DFT results

With rev-vdW-DF2, we obtain for Sc3InN4 (C2/c) a directionally averaged hole effective mass (harmonic mean) of 0.570 mₑ.
With SCAN+rVV10, we obtain for pyrite-type SiN2 (-2.4% equibiaxial strain in (001)) a directionally averaged hole effective mass (harmonic mean) of 0.714 mₑ, an energy relative to the unstrained structure of 25.72 meV/atom and a mean biaxial stress (tension positive) of -23.75 GPa.
With r2SCAN+rVV10, we obtain for Hf2FePtSb2 (I-42d) (+2.4% biaxial strain in the (001) plane) a directionally averaged hole effective mass (harmonic mean) of 0.386 mₑ, an energy relative to the unstrained structure of 19.72 meV/atom and a mean biaxial stress (tension positive) of 6.471 GPa.
With WC, we obtain for KBa2O6I (R-3) a directionally averaged hole effective mass (harmonic mean) of 2.405 mₑ.
Calculations on RbNa2Cu3P2 (R-3m) with DFT-PBEsol yield a directionally averaged hole effective mass (harmonic mean) of 0.262 mₑ, a G_VRH of 22.50 GPa, a VRH Young's modulus of 55.74 GPa, a C11 of 66.24 GPa and a C12 of 21.86 GPa.
With DFT-r2SCAN, we obtain for Sr2IrO4 (P4/mmm) (remark: doubtful) a directionally averaged hole effective mass (harmonic mean) of 0.674 mₑ.
Calculations on MgGaF5 (C2/c) (-2.4% equibiaxial strain in (100)) with DFT-r2SCAN yield a directionally averaged hole effective mass (harmonic mean) of 3.535 mₑ, an energy relative to the unstrained structure of 12.23 meV/atom and a mean biaxial stress (tension positive) of -6.588 GPa.
Calculations on LiAgIn2Se4 (I-4) (+1% biaxial strain in the (100) plane) with DFT-PBEsol yield a directionally averaged hole effective mass (harmonic mean) of 0.281 mₑ, an energy relative to the unstrained structure of 0.630 meV/atom and a mean biaxial stress (tension positive) of 0.378 GPa.
Calculations on Fr3KBr4 (Cmmm) (-3% uniaxial deformation along [010]) with v2-sregTM (remark: doubtful) yield a directionally averaged hole effective mass (harmonic mean) of 1.271 mₑ.
Calculations on SnGeO4 (Cmmm) (+2.4% biaxial strain in the (100) plane, other dimensions held) with mBEEF yield a directionally averaged hole effective mass (harmonic mean) of 1.521 mₑ, an energy relative to the unstrained structure of 15.54 meV/atom and a mean biaxial stress (tension positive) of 11.73 GPa.
Calculations on CsB3S5 (P1) (+1.5% uniaxial strain along [100]) with optB88-vdW (remark: doubtful) yield a directionally averaged hole effective mass (harmonic mean) of 2.140 mₑ.
Calculations on Ba4BiI5 (Immm) (shear strain of +1.12% between the [010] and [001] directions) with DFT-PBEsol yield a directionally averaged hole effective mass (harmonic mean) of 0.503 mₑ, an energy relative to the unstrained structure of 0.073 meV/atom and a shear stress of 0.045 GPa.
With r2SCAN+rVV10, we obtain for Be2Zn5S7 (R3m) (+3% biaxial strain in the (0001) plane, other dimensions held) a directionally averaged hole effective mass (harmonic mean) of 0.586 mₑ, an energy relative to the unstrained structure of 18.70 meV/atom and a mean biaxial stress (tension positive) of 5.225 GPa.
Calculations on NaLaHf2O6 (R3) with DFT-PBEsol (remark: doubtful) yield a directionally averaged hole effective mass (harmonic mean) of 3.551 mₑ, a C11 of 288.2 GPa and a C44 of 61.44 GPa.
Calculations on beta-SnSe (Cmcm) (+1.5% biaxial strain in the (001) plane) with r2SCAN+rVV10 (remark: doubtful: the gap is so narrow that the bands may be inverted) yield a directionally averaged hole effective mass (harmonic mean) of 0.105 mₑ. As measured, unstrained SnSe (orthorhombic, distorted NaCl, Pnma) has a hole mass of 0.15 m_e.
Calculations on BaLa2O4 (Cmcm) (-0.75% uniaxial deformation along [100]) with vdW-DF-C09 yield a directionally averaged hole effective mass (harmonic mean) of 1.721 mₑ.
Calculations on RbMgAs (P4/nmm) with DFT (LDA) yield a directionally averaged hole effective mass (harmonic mean) of 0.574 mₑ.
Calculations on PNO2Cl6 (C2/m) with DFT (LDA) (remark: doubtful) yield a directionally averaged hole effective mass (harmonic mean) of 2.307 mₑ.
With vdW-DF, we obtain for wurtzite-stannite Cu2CdSiSe4 a directionally averaged hole effective mass (harmonic mean) of 0.336 mₑ.
Calculations on Na3CrI6 (P-31c) with DFT-PBEsol (remark: doubtful) yield a directionally averaged hole effective mass (harmonic mean) of 2.402 mₑ.
With DFT-PBEsol, we obtain for Pb2Mg6Se4Te3S (Fmm2) a directionally averaged hole effective mass (harmonic mean) of 1.915 mₑ.
With DFT-r2SCAN, we obtain for CuBiTe3 (Cmc2_1) a directionally averaged hole effective mass (harmonic mean) of 0.388 mₑ.
Calculations on In5Ga3S8 (P3m1) with rev-vdW-DF2 yield a directionally averaged hole effective mass (harmonic mean) of 0.538 mₑ.
With DFT-r2SCAN, we obtain for Sr2ZnH6 (P-3m1) a directionally averaged hole effective mass (harmonic mean) of 0.407 mₑ.